Computed values

CdErInY (space group F-43m, cubic) / PET-OMat-S (machine-learned potential) / heat of formation -0.43 eV atom⁻¹
N7Sc4Y3 (space group R-3m, rhombohedral), R-3m order with 29% unlike pairs / PET-MAD-S 1.6 (machine-learned potential) / heat of formation -2.07 eV atom⁻¹
C4SiSn (space group P3m1, trigonal) / MACE-MPA-0 (machine-learned potential) / heat of formation 0.83 eV atom⁻¹
HfS6Zr2 (space group P-3m1, trigonal) / DFT (LDA) / heat of formation -1.49 eV atom⁻¹
GeS2Sn (space group Pm, monoclinic) / DFT-PBEsol / heat of formation -0.38 eV atom⁻¹
CdIn2O6Sn (space group P-6m2, hexagonal) / DFT (LDA) / heat of formation -1.62 eV atom⁻¹
MnFe2Pt3Ni6 (space group Pmm2) / DFT-PBEsol / heat of formation -0.17 eV atom⁻¹
BiMnSbTe4, 2D sheet / DFT-PBEsol / heat of formation -0.09 eV atom⁻¹
InGaAl2N4 (space group P1) / DFT-r2SCAN / heat of formation -0.95 eV atom⁻¹
IPTa (space group P-6m2, hexagonal), P-6m2 order with 5% unlike pairs / r²SCAN+D3(BJ) / heat of formation -0.27 eV atom⁻¹
Cr2GeS6Si (space group R3, rhombohedral) / DFT (LDA) (remark: not the ground state) / heat of formation -0.67 eV atom⁻¹
Ga8N5P3 (space group P3m1, trigonal) / r²SCAN+D3(BJ) / heat of formation 0.02 eV atom⁻¹